Task: estimate the HSEsol result for fluorine incorporated on the sulfur sublattice (F_S) (next to 2 Hf and 1 Sb) in a sheet of HfSbS4 (1/24 substitution) (remark: doubtful).
Answer: work function 5.96 eV

Task: estimate the vdW-DF-cx result for the tetragonal Zn4Sc5Mg (101) surface (P4/mmm) (slab thickness = 9.7 Å).
Answer: work function 3.70 eV

Task: estimate the WC result for the (10-10) surface of Mg3Y3PtPd2 (P-62m) (19.0 Å film).
Answer: work function 2.56 eV

Q: What does DFT-PBEsol give for the (010) surface of HfZr2MoC4 (C2/m) (6.4 Å film)?
A: The work function is 3.68 eV.

Task: estimate the HSE03 result for the rhombohedral Mo2W2Ta (0001) surface (R-3m) (slab thickness = 4.6 Å).
Answer: work function 3.88 eV

Q: What does DFT-PBEsol give for the (10-11) surface of PtCu6 (R-3m) (6.9 Å film)?
A: The work function is 4.51 eV.

Task: estimate the DFT-PBEsol result for a (10-10) surface slab of Au3Rh2Y3 (roughly 12 angstroms thick, using the ordered phase's crystallographic axes, outermost rhodium atoms replaced by palladium).
Answer: work function 3.50 eV

Q: What does r2SCAN+SOC give for the orthorhombic Ga3Ru2Ca (110) surface (Cmcm) (slab thickness = 12.1 Å)?
A: The work function is 3.84 eV.